Simulation summary

ReNb6 (space group R-3) was studied in PET-OMAD-S (machine-learned potential), where its Voigt–Reuss–Hill shear modulus equals 40.61 GPa, its VRH Young's modulus equals 112.9 GPa, its elastic constant C11 equals 225.0 GPa, its elastic constant C12 equals 140.7 GPa, its elastic constant C13 equals 153.3 GPa and its elastic constant C33 equals 203.4 GPa.

Within SOGGA, C4H8N10O8 (space group P-1) (at 2 GPa) (remark: doubtful) is found to have a harmonic average of the effective mass of holes over crystal directions of 4.209 m0.